ordered W0.5Mo0.5Co4Al (space group #156) | LDA (remark: doubtful: it includes the strain energy of another functional's geometry) | formation energy -0.17 eV per atom
Ce4Pt3GeIn2 (space group #38) | HSE06 | formation energy -1.06 eV per atom
Ge7Si2C3 (space group #156) | r2SCAN | formation energy 0.48 eV per atom
CTe2 (space group Pnma) | rVV10 | formation energy 1.08 eV per atom
SnSi5 (space group #21) | LDA (remark: doubtful: it includes the strain energy of another functional's geometry) | formation energy 0.08 eV per atom
V7Ir (space group #229) | HSE06 | formation energy -0.34 eV per atom
Zr3PtS4Te4 (space group #10) | r2SCAN+rVV10 | formation energy -1.05 eV per atom
LiMg2La (space group #225) | HSE06 (remark: doubtful: it includes the strain energy of another functional's geometry) | formation energy -0.07 eV per atom
ordered Hg0.2Mg0.8S0.6Se0.4 (space group #44) | r2SCAN | formation energy -1.28 eV per atom
Nb2Mn3Pt (space group #194) | PET-OMat-S (machine-learned potential) | formation energy -0.32 eV per atom
TiZnSn (space group P63/mmc) | LDA (remark: doubtful) | formation energy -0.16 eV per atom
Mn4Co2GaSi (space group #115) | r2SCAN (remark: doubtful: it includes the strain energy of another functional's geometry) | formation energy -0.03 eV per atom
In3HfRh8 (space group P3m1) | r2SCAN | formation energy -0.28 eV per atom
Al3BP4 (space group #38) | SCAN (remark: doubtful: it includes the strain energy of another functional's geometry) | formation energy -0.48 eV per atom
Sc2TaMn2 (space group #65) | MACE-MPA-0 (machine-learned potential) | formation energy -0.07 eV per atom
MgZrPt4Ga2 (space group #38) | MACE-MPA-0 (machine-learned potential) | formation energy -0.82 eV per atom
LaMgGa4 (space group #191) | PET-OMAD-S (machine-learned potential) | formation energy -0.44 eV per atom
In7P6Sb (space group #160) | mBEEF (remark: doubtful: it includes the strain energy of another functional's geometry) | formation energy -0.26 eV per atom
WMo2CrC4 (space group #8) | PBEsol | formation energy -0.16 eV per atom
Ta4Pd4AgAu3 (space group #5) | r2SCAN (remark: doubtful: it includes the strain energy of another functional's geometry) | formation energy -0.25 eV per atom
MnFe2PtNi2 (space group P2/m) | GAM (remark: doubtful: it includes the strain energy of another functional's geometry) | formation energy -0.10 eV per atom
Cu3TlS6 (space group #65) | MS-B86bl (remark: doubtful: it relaxed to a cell whose proportions differ from the given one's by over 8%) | formation energy 0.21 eV per atom
ScTiPbN (space group #164), P-3m1 order with 17% unlike pairs | r2SCAN | formation energy -1.19 eV per atom
LaAuAl (space group #187) | PBEsol | formation energy -0.71 eV per atom